Computed values

the gas-phase dissociative electron attachment e⁻ + InMe2(acac) → InMe(acac) + CH3⁻ (acac: acetylacetonato) was studied in PBE0-D3(BJ)//ωB97X-D3(BJ) (remark: not checked against measurements), where its 0 K thermochemical threshold energy equals 2.79 eV.
the formation of the VO2⁺/F⁻ ion pair in electron collisions with free VO2F molecules was studied in CCSD(T)//ωB97X-D3(BJ) (remark: not checked against measurements; some of this molecule's thresholds have a large triples correction), where its 0 K thermochemical threshold energy equals 10.88 eV.